First-principles data

Compound & Space group & Case & experiment & Method & Bulk modulus [GPa] \\
\hline
InAl5P2As4 & Pmm2 & - & - & GFN1-xTB (tight binding) & 68 \\
PtAgNiAl & Pmmm & - & - & PET-OMat-S (machine-learned potential) & 160 \\
Cd3ZnTe4 & P3m1 & - & - & DFT (PBE) & 37 \\
SmTe & P6_3/mmc & relaxed from the NiAs structure type & SmTe (cubic, Fm-3m): bulk modulus = 40 GPa & PET-OMat-S (machine-learned potential) & 58 \\
rock-salt BN & - & - & BN (zincblende, F-43m): bulk modulus = 358 GPa & r2SCAN+rVV10 & 400 \\
α-Fe & - & - & bulk modulus = 168.3 GPa (300 K) & DFT (PBEsol) & 216 \\
Cu3Ge & Pm-3m & - & - & DFT (PBEsol) & 148 \\
Al2PAs & P3m1 & - & - & PET-MAD-S 1.6 (machine-learned potential) & 74 \\
L12 TiPt3 & Pm-3m & using the VPt3 cell parameters & - & DFT (PBEsol) & 301 \\
CdSnO3 & R32 & - & CdSnO3 (phase not stated): bulk modulus = 185 GPa & SevenNet-l3i5+D3(BJ) (machine-learned potential) & 145 \\
NbTaCo6 & P4/mmm & - & - & SevenNet-l3i5 (machine-learned potential) & 232 \\
InAl3O6 & Cm & - & - & MACE-MPA-0 (machine-learned potential) & 161 \\